formula & symmetry & case & method & remark & theoretical band-gap energy [eV] & expt. \\
\hline
wurtzite CdO & P6₃mc & (112̄0) surface, 7.2 Å thick film & HSEsol & - & 1.86 & bulk CdO (Fm-3m): optical gap = 2.5 eV \\
orthorhombic B1 Cu1 S1 Te1 & I2₁2₁2₁ & - & SOGGA & - & 0.60 & - \\
monoclinic Cr3 Rh7 & C2/m & (110) surface, 14.4 Å thick film & GGA-PBEsol & not the ground state & 0.00 & - \\
tetragonal Ba1 La1 Sb1 & I4/mmm & - & HSE & - & 0.00 & - \\
B1 Co6 Hf2 & - & slab model of the (111) surface, ~9 Å thick, indexed on the ordered crystal's axes, outermost Co replaced by Ir & HSE & - & 0.00 & - \\
monoclinic Ba1 Cs2 S4 Sn2 & C2/m & - & HISS & - & 1.51 & - \\
tetragonal Al2 Cr1 Mn1 & P4mm & (110) surface, 6.1 Å thick film & vdW-DF & - & 0.00 & - \\
rhombohedral Cr1 Mo3 Nb2 & R3̄m & - & HSE & - & 0.00 & - \\
monoclinic Ga1 Mg4 Sn3 Sr4 & Pm & - & DFT-LDA & - & 0.00 & - \\
orthorhombic Al4 Co2 Ru3 Ta1 & Amm2 & - & HSE & - & 0.00 & - \\
monoclinic Al1 In1 Se2 & C2/c & (001) surface, 22.1 Å thick film & HSEsol & - & 1.17 & - \\
Ag2CuGa2 & I4mm & - & optB88-vdW & - & 0.00 & - \\
tetragonal Cu1 Fe1 Pd2 & I4/mmm & (100) surface, 5.8 Å thick film & PBEsol+DMFT & - & 0.00 & - \\
tetragonal Al1 Hf1 Nb1 O6 & P4₂nm & (100) surface, 7.0 Å thick film & HSE & - & 4.07 & - \\
monoclinic In2 S1 Se1 Te1 & Cm & ultrathin sheet, N = 3 layers & DFT-LDA & - & 0.00 & - \\
monoclinic La3 Ni4 Si2 & C2/m & (010) surface, 8.0 Å thick film & HSE & - & 0.00 & - \\